Calculated properties

Au3V (space group Pmmn, orthorhombic), tantalum at the vanadium position, 1 in 8 by TM → DOS within ~0.4 eV of EF 0.732 states/eV per atom, spin polarization near the Fermi level 11.32 %, net magnetic moment of the simulation cell (spin only) 2.042 μB, largest local magnetic moment (spin contribution) 2.087 μB
NiCo2ScC (space group P4/mmm, tetragonal), neutral cobalt antisite on the nickel site, 30-atom cell by optB88-vdW → DOS within ~0.4 eV of EF 0.680 states/eV per atom
rhombohedral BiFeO3 (space group R3c) by BEEF-vdW → largest local magnetic moment (spin contribution) 3.706 μB [measured: ordered moment 3.75 μB (R3c, for Fe)]
211 MAX phase AlTa2C, gold at the aluminum position, 1 in 8 by PBEsol → DOS within ~0.4 eV of EF 0.355 states/eV per atom
Rh2CeGe2(100) surface (space group I4/mmm, tetragonal), 4.1 Å film by LDA+SOC (remark: doubtful) → magnetic moment per atom 0.0 μ_B/atom
InZnPS(11-20) surface (space group R3m, rhombohedral), 4.0 Å film by HISS → electron affinity 3.1 eV
NbMo3N4 (space group P3m1), W substituting for Nb (site 1 of 2), 16.7% W by r2SCAN → a-axis lattice constant 2.864 angstrom, cell parameter along the c axis 22.88 angstrom, doped-site bond distance d_avg, averaged over the 6 nearest neighbours 2.148 angstrom, change in cell volume per atom -0.323 %
ZnPd6Si (space group I4/mmm, tetragonal) by vdW-DF2 → DOS within ~0.2 eV of EF 0.456 states/eV per atom